Computed values

According to DFT (PBE), the (110) surface of Pt3NiS4 in No. 47 (d_slab = 6.0 Å) has a calculated band gap of 0.00 eV.